DFT results

Formula  Space group  System  Functional  Remark  Result
4H-silicon carbide  P6₃mc, #186  Ge_Si-V_Si pair, on the quasi-cubic site of Si and the quasi-cubic site of Si, net spin 2 μB at charge -2 and 1 μB at charge -3  HSE06 + one-dimensional multiphonon theory  the spin is unsure; the pair isn't bound at some charges; the carrier changes its orbital on the way; from an extrapolated curve; such values missed their lab check badly, and real capture can be far faster  direct multiphonon capture cross-section at 300 K (electron capture at charge -2) 8.5e-21 cm²; direct multiphonon capture cross-section at 150 K (electron capture at charge -2) 7.5e-22 cm²; direct multiphonon capture cross-section at 450 K (electron capture at charge -2) 2.5e-20 cm²; direct multiphonon capture coefficient at 300 K (electron capture at charge -2) 1.7e-13 cm³/s; activation energy of the capture cross-section near 300 K (electron capture at charge -2) 0.08 eV
w-aluminum nitride  -  Zn_Al-V_N pair, charge -1, spin 1/2, about Cs symmetry, nucleus: Zn with 3 N at 2.03 to 2.09 Å, part of the defect, 2.86 Å from the atom with the most spin  DD-PBE0 on HSE06 geometries  the isotropic part lacks core polarization  isotropic ⁶⁷Zn hyperfine coupling a 62.9 MHz; axial ⁶⁷Zn hyperfine coupling b (A∥ = a + 2b) 4.60 MHz